First-principles data

CaCu2Sb2O4Se2 (I4/mmm, no. 139), neutral Se self-interstitial, 44 atoms/cell | r²SCAN+D3(BJ) | near-Fermi-level density of states (DOS, window half-width ≈ 0.4 eV) 0.267 states/eV per atom
MgIrP (P31m, no. 157), neutral O interstitial defect, 27 atoms/cell | r2SCAN | near-Fermi-level density of states (DOS, window half-width ≈ 0.4 eV) 0.231 states/eV per atom
Sr2TaNb4O9 (P4/mmm), C substituting for O (next to 2 Ta), 1 in 18 | r²SCAN+D3(BJ) | near-Fermi-level density of states (DOS, window half-width ≈ 0.4 eV) 0.172 states/eV per atom
Y2AgZn3Ga4 (P-4m2, no. 115), Cd at the Zn position (4-fold site), 1 out of 12 | HSE06 | near-Fermi-level density of states (DOS, window half-width ≈ 0.4 eV) 0.303 states/eV per atom
Ti3Te (Pm-3n), neutral Ti vacancy, 32-atom cell | HSE06 | near-Fermi-level density of states (DOS, window half-width ≈ 0.4 eV) 0.925 states/eV per atom
Mg2La3In (C2/m, no. 12) | r²SCAN+SOC | near-Fermi-level density of states (DOS, window half-width ≈ 0.4 eV) 0.922 states/eV per atom
SrSn4 (C2/c, no. 15), Sb at the Sn position (11-fold site), 1 out of 24 | mBEEF | near-Fermi-level density of states (DOS, window half-width ≈ 0.4 eV) 0.465 states/eV per atom
pentaniobium trisilicide (Fmmm, no. 69) | rMS-RPBEl | near-Fermi-level density of states (DOS, window half-width ≈ 0.4 eV) 0.404 states/eV per atom
AuAsTe4 (C2/m, no. 12) | vdW-DF3-opt2 | near-Fermi-level density of states (DOS, window half-width ≈ 0.4 eV) 0.536 states/eV per atom
hcp Ru (P63/mmc) | WC | near-Fermi-level density of states (DOS, window half-width ≈ 0.4 eV) 0.814 states/eV per atom
Mg7In (P-6m2, no. 187), Sn at the Mg position (site 2 of 3), doped with 2.38% tin | LDA | near-Fermi-level density of states (DOS, window half-width ≈ 0.4 eV) 0.420 states/eV per atom
ZrCrB (P4/nmm, no. 129), neutral vacancy on the Zr sublattice, 24 atoms/cell | PBEsol | near-Fermi-level density of states (DOS, window half-width ≈ 0.4 eV) 0.655 states/eV per atom | near-EF spin polarization -0.68 % | maximum local spin moment 0.056 Bohr magnetons
Y3Zn (P4/mmm, no. 123), neutral Zn self-interstitial, 32 atoms/cell | PBEsol | near-Fermi-level density of states (DOS, window half-width ≈ 0.4 eV) 1.199 states/eV per atom
TaMo3S7Se (P3m1, no. 156), As at the Se position, 1 out of 4 | r²SCAN+D3(BJ) | near-Fermi-level density of states (DOS, window half-width ≈ 0.4 eV) 0.296 states/eV per atom
Y5Ir3 (P6_3/mcm, no. 193) | HSE12s | near-Fermi-level density of states (DOS, window half-width ≈ 0.4 eV) 0.606 states/eV per atom
SrIrZn2 (R3m), La substituting for Sr, 1 in 8 | r²SCAN+SOC (remark: doubtful) | near-Fermi-level density of states (DOS, window half-width ≈ 0.4 eV) 0.468 states/eV per atom
HfZr3Zn8 (P3m1), neutral Zr vacancy (next to 3 Hf, 12 Zn and 1 Zr), 36-atom cell | PBEsol | near-Fermi-level density of states (DOS, window half-width ≈ 0.4 eV) 0.859 states/eV per atom
SrCa2Zn9 (C2/m, no. 12) | r²SCAN+SOC | near-Fermi-level density of states (DOS, window half-width ≈ 0.4 eV) 0.393 states/eV per atom
HfNb6AlC4 (P-6m2, no. 187) | r2SCAN | near-Fermi-level density of states (DOS, window half-width ≈ 0.4 eV) 0.433 states/eV per atom
Sc3RhZn8 (Cm, no. 8), neutral vacancy on the Sc sublattice (next to 3 Rh, 1 Sc and 12 Zn), 36 atoms/cell | HSE06 | near-Fermi-level density of states (DOS, window half-width ≈ 0.4 eV) 0.374 states/eV per atom
Ca3LaSn12 (P4/mmm), neutral Sn-on-Ca antisite (site 2 of 2), 32-atom cell | r2SCAN | near-Fermi-level density of states (DOS, window half-width ≈ 0.4 eV) 0.434 states/eV per atom
NiCu5Al4 (P3m1, no. 156), Sn at the Al position (site 1 of 4), doped with 8.33% tin | PBEsol | near-Fermi-level density of states (DOS, window half-width ≈ 0.4 eV) 0.494 states/eV per atom | near-EF spin polarization -7.87 % | maximum local spin moment 0.196 Bohr magnetons
YbZn11 (I4_1/amd, no. 141), Ga at the Zn position (site 1 of 3), 1 out of 22 | r²SCAN+D4 | near-Fermi-level density of states (DOS, window half-width ≈ 0.4 eV) 0.771 states/eV per atom
SrAu2Ag2 (I4/mmm, no. 139), Cu at the Ag position, 1 out of 10 | rev-vdW-DF2 | near-Fermi-level density of states (DOS, window half-width ≈ 0.4 eV) 0.343 states/eV per atom